DFT results

crystal, symmetry, system, theory, remark, result
WAu7, Fm-3m, -, PET-OMat-S (machine-learned potential), -, energy of formation 0.33 eV per atom
Ti3MoAlCo, Amm2, -, DFT (r2SCAN), -, lattice constant a 6.141 Å; lattice constant b 4.455 Å; lattice constant c 13.31 Å; density 5.936 g/cm³; mean distance to the nearest neighbour 2.648 Å
SrAg2GeO4, I222, -, SevenNet-0 (machine-learned potential), -, energy of formation -1.43 eV per atom
V3Co2, C2/c, -, hybrid DFT (HSE06), -, density of states within about 0.4 eV of the Fermi level 0.563 states/eV per atom
ZrTiO4, I41md, at a pressure of 6 GPa, rigid-ion Morse (force field), -, volume 11.4 Å³ per atom
Sc2O, P-3m1, -, DFT (r2SCAN), -, density of states within about 0.2 eV of the Fermi level 0.899 states/eV per atom; mean Fermi velocity 2.714 10⁵ m/s; shear modulus (Hill average) 57.21 GPa; Young's modulus (Hill average) 146.7 GPa; elastic constant C11 226.5 GPa; elastic constant C12 42.78 GPa
ZrPo, P63/mmc, +0.5% [1-100] uniaxial strain, PBEsol+SOC, doubtful, mean Fermi velocity 3.419 10⁵ m/s
Ag2CuAl, P4/mmm, -, DFT (r2SCAN), -, energy of formation -0.01 eV per atom
monoclinic Cu2SiS3, -, at a pressure of 10 GPa, DFT-PBEsol, -, volume 15.6 Å³ per atom
Li2BiSbS2Cl4, Amm2, -, r²SCAN+D3(BJ), -, energy of formation -1.27 eV per atom
ZnCdSe4, P21/c, -, DD-RSH-CAM, -, computed smallest direct gap 1.759 eV
ScTiNi4Al2, P-6m2, -, DFT (r2SCAN), -, density of states within about 0.2 eV of the Fermi level 0.782 states/eV per atom; shear modulus (Hill average) 53.52 GPa; Young's modulus (Hill average) 143.0 GPa; elastic constant C11 241.7 GPa; elastic constant C12 108.0 GPa; elastic constant C13 100.3 GPa